Computed values

Within r²SCAN, AuIn2 (Fm-3m) is found to have a resistivity temperature coefficient α at room temperature of 0.34 % per K, a volume resistivity at 77 K of 1.7 uOhm cm, a resistivity of a 8 nm nanowire along the most favorable of the three axes at room temperature of 20 uOhm cm, an electronic mean free path λ at room temperature weighted by contribution to the current of 15 nm, a Drude relaxation time at room temperature of 11 fs and an electronic thermal conductivity from the Wiedemann–Franz law at room temperature of 94 W/mK.
Within r²SCAN + spin-orbit coupling, mobile electrons in ilmenite CdO3Ti is found to have a thermopower at room temperature for a doping level of 1e+18 cm⁻³ of -729 uV/K, a thermopower at room temperature for a doping level of 1e+19 cm⁻³ of -530 uV/K, a thermopower at room temperature for a doping level of 1e+20 cm⁻³ of -332 uV/K and a thermopower at room temperature for a doping level of 1e+21 cm⁻³ of -136 uV/K.
Within r²SCAN, EuZnAsF (P4/nmm) is found to have a root-mean-square displacement of fluorine along the c axis at 298 K of 0.112 Å and an rms displacement of F perpendicular to c at 298 K of 0.101 Å.
Within r²SCAN, BiNa3O4 (P2/c) (300 K) is found to have a κ_lat of 2.9 W/mK, a κL (isotopically pure) of 2.9 W/mK, a lattice thermal conductivity at a grain size of 100 nm of 2.1 W/mK, a thermal diffusivity α (lattice only) of 1.1 mm²/s, a CV/V of 2.68 MJ/(m³ K) and an anharmonic phonon linewidth as a percentage of phonon frequency (weighted by heat capacity) of 2.8.
C3Ga2Hf5 (R-3m) was studied in r²SCAN, where its root-mean-square displacement of hafnium along the c axis at 298 K equals 0.054 Å, its rms displacement of Hf perpendicular to c at 298 K equals 0.051 Å, its root-mean-square displacement of gallium along the c axis at 298 K equals 0.059 Å, its rms displacement of Ga perpendicular to c at 298 K equals 0.122 Å, its root-mean-square displacement of carbon along the c axis at 298 K equals 0.066 Å and its rms displacement of C perpendicular to c at 298 K equals 0.059 Å.
Within r²SCAN, AgCuF4 (P21/c) (300 K) is found to have a phonon frequency below which 50% of the heat is carried for a grain size of 100 nm of 58 1/cm and a phonon frequency below which 90% of the heat is carried for a grain size of 100 nm of 199 1/cm.
CrO7P2Zn (P-1) was studied in r²SCAN+U, where its constant-volume specific heat capacity at 298 K equals 0.621 J/g·K.
Within GGA-PBEsol, Co2Ga7Mg3 (C2/c) is found to have a phonon energy at which the cumulative resistivity at 77 K reaches 50% of its total of 14 meV.